| Compound | Space group | Case | Method | Remark | Electron affinity χ [eV] |
|---|---|---|---|---|---|
| EuCd2Sb2 | P-3m1 | (0001)-oriented surface, 14.9 Å thick layer | HSE06 | doubtful | 3.66 |
| CuSnBiTe3 | P21/m | (010)-oriented surface, 8.5 Å thick layer | r2SCAN | - | 3.82 |
| Ga2AlN2P | Imm2 | (100)-oriented surface, 8.5 Å thick layer | HISS | - | 3.25 |
| BaV2F6 | P-31m | (10-11)-oriented surface, 14.3 Å thick layer | r2SCAN | not the ground state | 1.49 |
| Pb4SnS2Se3 | Cm | (010)-oriented surface, 8.5 Å thick layer | TM | - | 3.31 |
| ordered CdS0.2Te0.8 | I-4m2 | (100)-oriented surface, 9.0 Å thick layer | HSE06 | - | 3.77 |
| RbCdIrCl6 | P312 | (11-20)-oriented surface, 6.5 Å thick layer | TASK | - | 4.92 |
| Sr2PtH6 | Cmce | (110)-oriented surface, 10.3 Å thick layer | r2SCAN | - | 1.76 |
| CaB2C2 | I4/mcm | (100)-oriented surface, 5.3 Å thick layer | HSE06 | - | 2.47 |
| PoBiBr | P3m1 | sheet, 2 monolayers | r²SCAN+D3(BJ) | doubtful | 3.72 |
| HfZrTi2Se8 | - | sheet | HSE12 | - | 5.06 |
| CdHgZn3Se5 | Imm2 | (100) surface, 8.2 Å film | r2SCAN | - | 4.09 |
| K6O2Se | P-31m | (11-20) surface, 10.3 Å film | HISS+SOC | - | 0.88 |
| SbAt3 | R-3 | sheet, 1 layer thick | HSE03 | - | 4.04 |
| Pb4GeTe5 | R-3m | (11-20) surface, 6.7 Å film | r2SCAN | - | 4.38 |
| AcOBr | P4/nmm | (100) surface, 8.5 Å film | r²SCAN+D3(BJ)-ATM | - | 1.25 |
| B4P2AsSb | Cm | (010)-oriented surface, 6.7 Å thick layer | HSE03 | - | 4.68 |
| Cd3Se2Te | Cc | (010) surface, 7.6 Å film | mTASK | - | 3.05 |
| In2AlAs3 | C2221 | (110) surface, 16.9 Å film | r2SCAN | - | 3.79 |
| Sn3Se4 | C2/m | (001)-oriented surface, 12.4 Å thick layer | HISS | - | 5.04 |
| LiYF4 | I41/a | (001) surface, 5.3 Å film | r2SCAN | - | 1.44 |
| frankdicksonite (BaF2) | - | (110)-oriented surface, 4.3 Å thick layer | r²SCAN+rVV10 | - | 0.59 |
| Ca3HfZr2N6 | C2/m | (100)-oriented surface, 7.0 Å thick layer | vdW-DF3-opt2 | - | 2.76 |
| Sr2ZnPAs | Cmc21 | (110)-oriented surface, 12.2 Å thick layer | r2SCAN | - | 1.71 |